| Formula | Space group | Case | Functional | Remark | Result |
|---|---|---|---|---|---|
| HfPo | No. 194 | (11-20) facet, 9.3-Å-thick slab | MS-PBEl | - | WF 3.58 eV |
| Ta2Nb2CN3 | No. 164 | (11-20) facet, 4.6-Å-thick slab | HSE12 | - | D(E) averaged from about 0.2 eV below to about 0.2 eV above E_F 0.262 states/eV per atom |
| Hf2NbCN2 | No. 107 | (110) facet, 4.5-Å-thick slab | rMS-RPBEl | doubtful: it includes the strain energy of another functional's geometry | surface energy per unit area 1.46 J/m² |
| SiGe2N4 | No. 11 | (010) facet, 7.6-Å-thick slab | optB86b-vdW | - | ionization potential (IP) 6.02 eV |
| PtAu2Cu3 | No. 12 | neutral O in an interstitial position, 36-site supercell | DFT (PBEsol) | - | D(E) averaged from about 0.4 eV below to about 0.4 eV above E_F 0.353 states/eV per atom |
| WRuNi2 | No. 123 | neutral Ni-on-Ru antisite defect, supercell size: 32 atoms, reference: pure elements | BEEF-vdW | doubtful: it includes the strain energy of another functional's geometry | defect formation enthalpy ΔH_f 0.26 eV |
| La4SSe5 | Immm | (100) surface, 8.6 Å film | DFT (PBEsol) | - | electron affinity 3.63 eV |
| ZrTaAlC | No. 186 | - | PET-MAD-S 1.6 (machine-learned potential) | - | volume 15.7 Å^3/atom |